Simulation summary

Crystal & Symmetry & Case & Theory & Remark & Result \\
\hline
Pd2Si (palladium silicide) & P-62m, #189 & at stoichiometry & RPBE + transition-state theory with r2SCAN vibrations & the same calculation in r2SCAN missed its lab check on diffusion in compounds; the vibrations may not be converged with the k-points; a lower path may exist; may depend on the cell's size; the crystal distorts easily, so it may depend on the cell; may be far off, as the crystal is nearly unstable & log10 of the mass-transport (not tracer) diffusion coefficient of Si in cm²/s at 100 °C in the basal plane -40.7; log10 of the mass-transport (not tracer) diffusion coefficient of Si in cm²/s at 300 °C in the basal plane -27.9; log10 of the mass-transport (not tracer) diffusion coefficient of Si in cm²/s at 400 °C in the basal plane -24.3 \\
CoSi (cobalt monosilicide) & P2_13, #198 & 0.2 at.% Si-rich & r2SCAN + transition-state theory with r2SCAN vibrations & this method missed its lab check on diffusion in compounds; the vibrations' electronic state is unsure; a lower path may exist & log10 of the mass-transport (non-tracer) diffusion coefficient of Si in cm²/s at 100 °C -45.8; log10 of the mass-transport (non-tracer) diffusion coefficient of Si in cm²/s at 300 °C -29.0; log10 of the mass-transport (non-tracer) diffusion coefficient of Si in cm²/s at 400 °C -24.3; pre-exponential factor of the net-transport (not tracer) diffusion coefficient of Si 200 cm²/s \\